Computed values

| crystal | system | theory | remark | activation barrier from the adsorbed reactant [eV] |
|---|---|---|---|---|
| reaction chain-C6* → 2 CCC* on Al/Ni-terminated NiAl(110) | chain-C6: a chain of bare carbon atoms | r2SCAN+rVV10//rev-vdW-DF2 | the same calculation in rev-vdW-DF2 missed its lab check | 1.35 |
| the reaction CH2C(O)CHCCH* → CH2CCHCCH* + O* on Mo(110) | - | r2SCAN+rVV10//rev-vdW-DF2 | the same calculation in rev-vdW-DF2 missed its lab check | 0.80 |
| dissociation of adsorbed CH3C into CH2C* and H* on Si-terminated TaSi2(10-12) | - | RPBE//rev-vdW-DF2 | - | 1.02 |
| ligand dissociation step Ni(cyclo[CCHCHCHCH])(NO)(ad) → cyclo[CCHCHCHCH](ad) + Ni(NO)(ad) on the Si-terminated (111) facet of NiSi2 | - | rev-vdW-DF2 | this method missed its lab check | 1.46 |
| SiN(CH3)2* → N(CH3)2* + Si* step on the Si-terminated CoSi2(111) slab | - | RPBE//rev-vdW-DF2 | the saddle has no imaginary mode on a rigid slab | 0.74 |
| the reaction CH3CHCH* → CH2CHCH* + H* on Si-terminated hexagonal MoSi2(10-11) | - | r2SCAN+rVV10//rev-vdW-DF2 | the same calculation in rev-vdW-DF2 missed its lab check | 1.32 |
| the reaction SiH2N(C(CH3)(NCH3))(CH3)* → SiHN(C(CH3)(NCH3))(CH3)* + H* on Ru(10-15) | - | optB88-vdW//rev-vdW-DF2 | the same calculation in rev-vdW-DF2 missed its lab check | 0.10 |
| dissociation of adsorbed RuCl2(CO) into RuCl(CO)* and Cl* on Al-terminated RuAl(100) | - | optB88-vdW//rev-vdW-DF2 | the same calculation in rev-vdW-DF2 missed its lab check | 0.13 |